Computed values

## Y<sub>6</sub>Mg<sub>23</sub>Rh [Fm-3m, #225]
r2SCAN meta-GGA results
optical absorption per unit volume of a small spherical particle in water between 400 and 700 nm: 16 μm²/μm³
optical absorption per unit volume of a small spherical particle in water between 700 and 1350 nm: 3.4 μm²/μm³

## C<sub>16</sub>H<sub>32</sub>N<sub>4</sub>O<sub>8</sub>S<sub>2</sub> [P-1, #2]
r2SCAN+rVV10 results
per-atom electron population of the occupied N(2p) states: 4.1
normalized first moment of the occupied N 2p projected density of states about the VBM: -5.42 eV
per-atom electron population of the occupied S(3p) states: 1.5
normalized first moment of the occupied S 3p projected density of states about the VBM: -6.62 eV